Relaxed structures from a DFT study of an O vacancy near the interface of Al2O3 on In0.5Ga0.5As(110)

They can include metastable forms and reference structures, such as a clean host or a free molecule. Learned potentials proposed many of the starting structures, and made any amorphous part.

A periodic cell (Al120As108Ga60H8In48O179, charge +1, net moment 1 μB), relaxed in HSE06:
523
Lattice="11.849 12.4576 0 -11.849 12.4576 0 0.4713 -0.3127 30.4117" pbc="T T T"
As 1.628 4.095 0.179
As -4.49 8.244 0.18
As 1.608 8.187 0.22
As 7.377 8.256 0.192
As 1.606 16.546 0.185
As 1.604 20.657 0.22
As -10.236 12.399 0.33
As 1.571 12.369 0.366
As -4.035 16.59 0.427
As 7.826 16.557 0.422
Ga 3.081 6.15 0.513
Ga 3.062 18.604 0.513
Ga 9.101 14.341 0.634
Ga -2.765 14.364 0.64
Ga -2.952 6.431 0.652
Ga -2.91 10.024 0.721
Ga 8.964 10.03 0.719
Ga -2.936 18.901 0.658
As -4.095 12.275 0.835
As 7.761 12.268 0.844
Ga 2.7 10.25 0.881
Ga -9.144 10.266 0.869
Ga -9.128 14.514 0.914
Ga 2.68 14.492 0.917
H -3.28 12.291 2.114
H 8.565 12.283 2.13
In 0.215 4.101 2.386
In 0.2 16.558 2.397
In -5.795 8.176 2.467
In 0.254 8.182 2.46
In 6.072 8.182 2.479
In -11.681 12.328 2.52
In -5.733 16.593 2.501
In 6.102 16.574 2.484
In 0.262 20.648 2.469
As -1.362 1.999 2.646
As 4.443 6.139 2.598
As -1.427 6.163 2.568
As -7.444 10.222 2.636
As 4.409 10.217 2.644
In 0.139 12.317 2.552
As -7.392 14.543 2.642
As 4.438 14.531 2.631
As -1.422 18.632 2.584
As 4.434 18.586 2.591
As -1.422 10.203 2.661
In -6.011 12.364 2.697
In 5.836 12.362 2.705
As -1.377 14.458 2.654
As -1.403 22.675 2.667
As 1.685 4.082 4.602
Ga -2.837 6.141 4.636
As -4.243 8.196 4.599
As 1.728 8.179 4.636
As 7.616 8.203 4.621
As -4.205 16.523 4.638
As 1.681 16.534 4.605
As 7.638 16.517 4.617
As 1.728 20.637 4.646
Ga 3.123 6.115 4.675
Ga -8.789 10.266 4.717
Ga -2.879 10.266 4.669
Ga 3.064 10.263 4.728
Ga 8.983 10.273 4.684
As -10.132 12.361 4.653
As -4.267 12.358 4.682
As 1.714 12.355 4.662
As 7.584 12.358 4.69
Ga -2.866 14.434 4.669
Ga 8.986 14.432 4.661
Ga -8.79 14.473 4.713
Ga 3.054 14.466 4.712
Ga -2.83 18.604 4.658
Ga 3.118 18.567 4.671
As -1.501 1.97 6.747
In 0.095 4.05 6.683
As -1.496 6.125 6.721
In -5.818 8.188 6.698
In 0.096 8.2 6.677
In 6.044 8.193 6.726
As -1.495 10.284 6.718
In 0.106 12.358 6.723
As -1.497 14.427 6.747
In -5.798 16.51 6.734
In 0.096 16.506 6.691
In 6.045 16.501 6.712
As 4.443 18.569 6.749
In 0.093 20.658 6.689
In 0.103 24.819 6.713
As 4.448 6.118 6.757
As -7.399 10.278 6.755
As 4.451 10.273 6.774
In -5.822 12.37 6.788
In 6.029 12.362 6.799
As -7.418 14.447 6.781
As 4.43 14.439 6.779
As -1.495 18.583 6.751
As -1.496 22.744 6.752
As 1.653 4.051 8.803
Ga -2.861 6.116 8.796
Ga 3.044 6.119 8.792
As -4.217 8.197 8.777
As 1.675 8.198 8.77
As 7.628 8.195 8.825
Ga -8.807 10.27 8.785
Ga -2.859 10.281 8.781
Ga 3.054 10.267 8.818
Ga 8.987 10.276 8.831
As 1.682 12.346 8.816
As -10.168 12.356 8.811
Ga -8.814 14.449 8.836
Ga -2.847 14.43 8.839
Ga 3.038 14.429 8.839
Ga 8.988 14.421 8.838
As -4.22 16.499 8.836
As 1.66 16.499 8.805
As 7.623 16.494 8.81
Ga -2.855 18.577 8.837
Ga 3.038 18.568 8.784
As 1.671 20.654 8.786
As -4.224 12.362 8.855
As 7.619 12.352 8.878
As 4.438 6.109 10.836
In -5.818 8.173 10.844
In 0.08 8.203 10.845
As -7.378 10.273 10.803
As 4.441 18.562 10.817
In 0.071 4.032 10.899
As -1.518 6.117 10.887
In 6.031 8.183 10.906
As -1.523 10.285 10.852
As 4.446 10.26 10.871
In 11.926 12.347 10.88
In -5.838 12.388 10.919
In 0.099 12.352 10.902
As -7.437 14.446 10.914
As -1.511 14.426 10.943
As 4.402 14.414 10.921
In -5.809 16.502 10.923
In 0.095 16.491 10.914
In 6.011 16.467 10.876
As -1.507 18.569 10.938
In 0.076 20.659 10.865
As -1.532 22.733 10.932
As -1.531 1.958 10.956
In 6.008 12.355 10.95
Ga -8.713 10.244 12.846
Ga -2.944 6.081 12.923
Ga 3.079 6.113 12.879
As 1.71 8.187 12.889
Ga 3.118 10.246 12.946
Ga -2.979 10.316 12.853
As -10.085 12.318 12.924
Ga 3.096 18.551 12.866
As 1.737 20.644 12.904
As 1.702 4.039 12.965
As -4.286 8.187 12.959
As 7.556 8.17 13.044
Ga 8.87 10.277 12.971
As 1.738 12.312 12.958
As -4.323 12.403 13.045
Ga -8.766 14.443 13.005
Ga -2.891 14.435 13.029
Ga 3.082 14.405 13.03
Ga 8.908 14.391 13.031
As 1.726 16.496 12.975
As 7.536 16.476 13.009
Ga -2.897 18.576 13.013
As 7.504 12.348 13.109
As -4.286 16.507 13.069
In -0.049 8.19 14.812
As -1.597 10.259 14.83
In 11.818 12.253 14.779
As -1.539 6.059 14.944
As -7.282 10.374 14.906
In 0.014 12.294 14.907
In 0.026 20.691 14.873
In 0.107 4.039 15.028
As 4.34 6.116 14.994
As -1.389 14.451 15.027
As 4.365 18.578 14.977
As -1.614 22.683 15.023
As -1.431 1.931 15.068
In -5.853 8.152 15.073
As 4.426 10.234 15.061
In 0.161 16.525 15.066
As -1.482 18.569 15.07
In 5.994 8.149 15.178
As -7.468 14.432 15.17
As 4.41 14.43 15.18
In -5.867 16.518 15.208
In 5.992 16.492 15.158
In 6.034 12.326 15.36
In -5.621 12.488 15.372
Ga -9.173 10.116 16.349
Ga 2.546 6.428 16.661
Ga 2.612 18.814 16.69
Ga 2.7 10.042 16.809
Ga -2.905 10.288 16.907
Ga -2.861 6 17.028
As 1.597 12.296 16.984
Ga 2.777 14.466 17.05
Ga -9.111 14.651 17.016
As 7.9 16.245 16.989
As -3.91 16.278 17.033
As 1.037 8.25 17.089
As -10.274 12.353 17.082
Ga -2.883 18.511 17.136
As -4.253 8.079 17.16
As 7.968 12.216 17.213
As 1.284 20.846 17.18
As 1.395 4.262 17.316
As 7.528 8.067 17.314
Ga 9.225 9.989 17.317
As 1.447 16.705 17.341
Ga -2.2 14.22 17.374
Ga 9.624 14.155 17.435
As -4.018 12.452 17.454
H -7.069 11.6 17.913
H 3.411 9.701 18.219
O 3.538 6.687 18.263
O -1.501 10.07 18.271
H 7.099 16.375 18.264
O 3.584 19.11 18.308
H -4.648 16.342 18.357
O -1.257 2.955 18.528
O -1.072 15.398 18.509
Al -8.323 12.311 18.565
O -1.879 5.648 18.821
O -8.201 14.061 18.782
O 3.351 14.014 18.87
O -1.892 18.197 18.947
O -1.323 13.043 18.98
O 10.51 13.039 18.962
Al -0.539 4.529 19.099
O -6.784 16.645 19.124
O 5.024 16.578 19.118
Al 0.256 -0.061 19.152
Al -0.825 11.427 19.174
Al -0.557 17.016 19.175
O 5.604 12.162 19.314
Al 2.175 12.615 19.338
Al 3.869 5.409 19.393
Al 3.811 7.998 19.429
Al 3.832 17.778 19.411
O -6.64 9.064 19.459
O 5.161 9.083 19.476
Al 3.911 20.335 19.528
Al -4.757 8.486 19.585
Al -1.749 21.669 19.585
Al 6.994 8.665 19.745
Al -2.086 9.183 19.71
O -3.783 9.938 19.683
O -3.062 7.738 19.84
O 0.791 11.22 19.773
O -8.515 11.173 20.022
Al -0.631 14.369 19.972
Al 4.085 15.177 19.969
Al -7.726 15.276 19.982
O -3.064 20.513 19.969
Al -0.976 2.012 20.071
Al 5.068 10.745 20.144
O -5.517 11.633 20.105
O 0.518 23.441 20.096
O 0.79 1.376 20.213
O 2.833 4.173 20.156
Al -2.829 6.114 20.244
O 7.161 10.334 20.219
O 3.228 11.311 20.225
O 2.833 16.578 20.237
O 2.248 8.408 20.284
Al -6.849 10.576 20.342
O 1.141 13.865 20.282
Al -2.877 18.816 20.308
O 2.38 20.864 20.304
O 0.715 5.763 20.368
O 5.986 14.833 20.421
Al 6.282 16.54 20.387
Al -5.522 16.6 20.383
O 0.785 18.195 20.411
O -4.474 5.467 20.5
O 4.505 6.666 20.462
Al 1.941 10.156 20.518
Al 6.261 13.131 20.52
O -5.853 14.861 20.458
O -4.476 18.019 20.53
O 4.567 19.018 20.488
Al 1.948 22.604 20.543
O -0.409 20.977 20.607
O -0.928 3.756 20.74
O -0.584 8.6 20.664
O -1.764 10.831 20.738
O 9.913 10.527 20.8
Al -3.7 11.259 20.777
Al -5.48 13.215 20.782
O -0.885 16.157 20.78
Al 0.783 7.461 20.86
Al 0.911 19.877 20.921
Al 8.345 11.165 21.146
O 7.933 12.915 21.105
O -3.756 13.054 21.11
Al 1.698 4.679 21.419
O -5.136 8.024 21.361
O 6.712 8.014 21.456
Al 1.726 17.109 21.504
Al 1.812 1.782 21.598
Al -5.884 6.389 21.581
Al 5.892 6.45 21.573
O -8.328 14.607 21.554
O -1.145 13.711 21.662
O 10.318 13.795 21.685
O 3.629 14.629 21.657
Al 1.937 14.294 21.784
O -6.425 17.069 21.84
Al -0.523 22.529 21.834
O -2.002 6.06 21.857
Al -0.643 10.026 21.944
O 5.5 17.047 21.895
O -2 18.541 21.879
O 5.042 10.257 21.98
O 5.306 12.843 21.965
O -6.627 12.901 22.027
O 1.202 10.001 22.125
O -6.825 10.203 22.093
Al -1.601 4.34 22.244
Al -2.79 13.948 22.223
Al -1.656 16.79 22.238
O 1.344 22.383 22.181
O 1.173 3.235 22.372
O -4.049 10.548 22.407
Al 8.545 14.004 22.375
O 1.197 15.697 22.51
O -3.033 3.37 22.63
Al -5.328 9.301 22.564
Al 6.522 9.401 22.55
O -3.097 15.677 22.595
O 2.616 5.48 22.689
O 0.597 7.162 22.682
O 7.84 10.598 22.724
O 2.712 17.889 22.744
O 0.663 19.539 22.713
O -10.484 13.028 22.829
O 1.478 13.004 22.937
Al 11.36 13.014 22.88
Al 5.013 14.419 22.875
Al -7.06 14.451 22.934
Al -1.183 7.247 22.988
Al -0.317 12.941 23.017
Al -1.127 19.728 22.997
Al 4.759 11.619 23.09
O -1.265 21.447 23.128
O 5.173 6.638 23.157
O -1.398 8.967 23.173
O 11.082 11.354 23.193
Al -7.088 11.642 23.215
O 5.248 19.1 23.158
Al 4.323 5.082 23.294
O -0.774 11.316 23.275
O 6.803 14.564 23.267
Al 4.441 17.489 23.363
O -0.581 4.539 23.648
Al 1.952 9.699 23.676
O -2.883 12.973 23.698
O -0.69 16.903 23.696
O 2.898 8.238 23.826
O 8.96 13.011 23.845
O -5.417 14.452 23.847
Al 2.027 22.118 23.751
Al 1.981 6.672 23.891
Al 2.041 19.074 23.923
O 2.946 20.635 23.885
Al -3.876 11.475 23.965
O 4.467 15.832 24.03
O -7.57 15.91 23.962
Al 7.632 15.926 24.033
O -8.579 10.897 24.113
O 3.186 10.954 24.087
O -5.591 11.739 24.15
O -7.811 13.228 24.081
O 4.198 13.216 24.129
Al -4.262 15.78 24.094
O -0.545 1.718 24.217
Al 0.582 3.134 24.165
O -5.648 8.762 24.185
O 6.107 8.779 24.164
O 6.112 11.627 24.201
Al 7.879 11.57 24.296
O -0.621 14.074 24.329
Al 0.516 15.502 24.255
Al 4.541 7.71 24.378
Al 2.43 13.043 24.447
Al -9.566 13.096 24.372
Al 4.588 20.121 24.409
Al -1.103 22.608 24.537
O -1.707 6.776 24.601
Al -1.112 10.119 24.581
O -4.929 17.229 24.643
O -1.646 19.26 24.611
O 6.825 17.235 24.722
O 2.082 2.317 24.867
O 3.588 6.062 24.883
O 0.72 9.76 24.908
O -2.956 10.36 24.95
O 2.13 14.724 24.908
O 3.703 18.468 24.922
O 0.734 22.24 24.902
O 8.902 10.326 25.027
Al 9.781 13.998 25.082
Al -0.575 5.412 25.232
Al -2.277 13.808 25.188
Al -0.564 17.85 25.232
Al -5.838 13.158 25.25
O -3.021 15.411 25.326
O 8.814 15.457 25.314
O 0.926 6.467 25.379
O 0.974 18.878 25.385
Al 5.652 12.731 25.513
Al -8.137 15.28 25.505
Al 3.751 15.256 25.532
O 0.266 3.89 25.777
O 0.297 16.34 25.811
Al -5.258 8.539 25.905
Al 6.563 8.535 25.868
Al 3.239 10.955 25.92
Al -8.508 11.119 25.928
O 7.426 12.658 25.946
O -4.132 12.942 25.924
O -9.791 12.342 25.952
O 2.113 12.303 26.021
O -4.287 19.505 26.031
O -4.303 7.031 26.077
Al -2.553 7.072 26.139
O -6.982 8.201 26.116
O 4.823 8.203 26.119
Al -2.534 19.534 26.129
O -6.897 11.541 26.279
O -6.843 14.292 26.285
Al -4.979 17.811 26.264
O -1.065 10.327 26.366
O 4.826 11.364 26.397
O 4.938 14.168 26.379
Al 6.846 17.811 26.35
O -1.035 22.801 26.371
Al 3.795 5.633 26.603
O 3.01 4.006 26.684
O -1.628 5.684 26.723
O 3.048 16.456 26.708
O -1.609 18.139 26.724
Al 3.827 18.093 26.666
Al 0.684 22.443 26.74
O 2.497 9.676 26.834
Al 0.64 9.94 26.776
Al -2.848 10.141 26.771
Al 9.027 10.1 26.802
O -1.734 13.914 26.844
O 10.107 13.919 26.778
O 2.559 22.244 26.791
O -4.691 9.867 26.905
O 5.387 5.488 27.044
O 7.125 9.813 26.952
Al 1.189 6.833 27.139
Al -2.851 15.547 27.127
Al 8.955 15.507 27.117
Al 1.223 19.305 27.131
Al 1.331 3.697 27.171
Al 1.365 16.149 27.205
O 5.397 17.953 27.186
O -2.399 8.403 27.275
O -2.367 20.84 27.295
O 2.904 6.953 27.435
O 2.936 19.47 27.415
Al 3.741 8.541 27.518
O -4.103 16.802 27.463
O 7.737 16.772 27.497
Al 3.765 21.081 27.473
O 0.293 8.279 27.587
O 0.348 20.765 27.571
Al -6.08 10.785 27.659
Al 7.829 12.737 27.667
Al -10.085 12.834 27.728
Al -3.921 12.832 27.686
O 0.938 2.018 27.752
Al 5.739 10.659 27.78
Al 1.764 12.808 27.779
O 0.958 14.463 27.777
O 0.743 5.268 27.915
O 0.511 11.488 27.932
O 0.787 17.744 27.923
O 0.527 23.977 27.924
O -2.755 11.511 27.958
O 9.072 11.497 27.958
Al -6.896 13.701 28.04
Al -0.766 1.88 28.182
O -8.466 13.038 28.21
Al 4.913 13.672 28.171
Al -0.748 14.35 28.218
O 7.991 14.404 28.152
O -3.788 14.478 28.233
O -1.473 3.515 28.263
Al -0.996 5.214 28.31
O 6.212 12.296 28.344
O -5.557 12.38 28.272
O -1.43 15.998 28.282
Al -0.954 17.694 28.313
O -7.086 9.627 28.445
O 3.351 13.021 28.353
O 4.715 9.514 28.543
Al -1.197 8.261 28.618
Al -1.136 20.729 28.612
Al 10.74 11.505 28.734
Al -1.113 11.508 28.775
Al -4.884 15.799 28.82
Al 6.965 15.753 28.842
O 5.437 15.04 29.046
O -6.409 15.063 28.962
O -1.347 6.599 29.325
O -1.303 19.075 29.332
O 10.692 13.197 29.443
O -1.269 9.832 29.474
O -1.14 13.201 29.479
O -1.249 22.3 29.465
H 4.624 5.848 29.773
H 4.597 18.296 29.769
